Simulation summary

formula  symmetry  case  theory  result
Y3MoO6  R-3  -  r²SCAN+U  calculated density 5.35 g cm⁻³; decomposition energy (negative if stable) -6 meV/atom
Ag15PbCdIn15Se16S16  #5  no spin  HSEsol  calculated density 5.49 g cm⁻³
Ga8Ta7VF48  #1  -  r2SCAN meta-GGA  calculated density 4.33 g cm⁻³; cohesive energy (E_coh) 4.97 eV/atom
YSc7In8Se16  C2/m  -  HSEsol  calculated density 5.37 g cm⁻³; decomposition energy (negative if stable) 50 meV/atom